Computed values

According to r2SCAN + spin-orbit coupling, electron transport in ZrPbTl2Se4 (C2/c, No. 15) (remark: The undoped crystal's own electrons and holes change the coefficient by 10 μV/K or more up to 10¹⁸ per cm³ at 900 K, and the second set's often at heavier doping and lower temperature too. Those values hang on the gap, and on giving electrons and holes the same relaxation time. r2SCAN usually makes a gap too narrow. HSE06 gives these bands a gap of 0.82 eV) has a thermoelectric power at 600 K and a carrier density of 1e+18 cm⁻³ of -469 μV K⁻¹, a thermoelectric power at 600 K and a carrier density of 1e+19 cm⁻³ of -278 μV K⁻¹, a thermoelectric power at 600 K and a carrier density of 1e+20 cm⁻³ of -120 μV K⁻¹ and a thermoelectric power at 600 K and a carrier density of 1e+21 cm⁻³ of -42 μV K⁻¹.

According to r2SCAN meta-GGA, AuAgBa4O6 (Cmcm, No. 63) (temperature: 600 K) has a phonon thermal conductivity of 1.5 W m⁻¹ K⁻¹, a lattice contribution to thermal conductivity in the isotopically pure limit of 1.5 W m⁻¹ K⁻¹, a lattice thermal conductivity κL for 100 nm grains of 1.2 W m⁻¹ K⁻¹, a thermal diffusivity α (lattice only) of 0.67 mm²/s, a volumetric specific heat at constant volume of 2.18 MJ/(m³ K) and a specific-heat-weighted anharmonic phonon linewidth in percent of frequency of 7.9.

According to r2SCAN meta-GGA, CrMg2N3 (Cmc2_1, No. 36) (temperature: 600 K) has a wavenumber below which vibrational modes carry 50% of the heat current of 100 cm^-1 and a wavenumber below which vibrational modes carry 90% of the heat current of 255 cm^-1.

At the r2SCAN+U level, ZrCoCa2O6 (P2_1/c, No. 14) shows a root mean square displacement (RMSD) of Zr along the crystallographic a axis at 298 K of 0.058 angstrom, a Zr rms displacement from equilibrium along b, ⟨u_b²⟩^(1/2), at 298 K of 0.057 angstrom, an rms thermal displacement of Zr atoms parallel to c at 298 K of 0.058 angstrom, a root mean square displacement (RMSD) of O along the crystallographic a axis at 298 K of 0.078 angstrom, an O rms displacement from equilibrium along b, ⟨u_b²⟩^(1/2), at 298 K of 0.079 angstrom and an rms thermal displacement of O atoms parallel to c at 298 K of 0.079 angstrom.